Computed values

[HSE06 (partly with r2SCAN force constants) + T-matrix and Boltzmann transport] zinc-blende carborundum, tellurium-for-carbon substitution (Te_{C}), charge +2, no free-carrier scattering (remark: the same calculation in r2SCAN missed its lab check on dopants that give free carriers; the defect's scattering is probably a little low; may not be converged in the phonon mesh): kL (300 K, defect conc. 1e17 cm⁻³) = 534 W/mK, κph (T = 300 K, n_def = 1 × 10¹⁸ cm⁻³) = 498 W/mK, κph (T = 300 K, n_def = 1 × 10¹⁹ cm⁻³) = 381 W/mK, lattice heat conductivity for 1 × 10²⁰ defects per cubic centimetre at 300 K = 179 W/mK